Simulation summary

Y3Cu2Au [P4/mmm]
functional: r2SCAN meta-GGA
lattice parameter a: 3.517 Å
c-axis lattice parameter: 10.46 Å
ρ_calc: 7.579 g/cm³
mean nearest-neighbour (NN) spacing: 3.026 Å
mean nearest-neighbour (NN) distance of gold for a coordination number of 8: 3.079 Å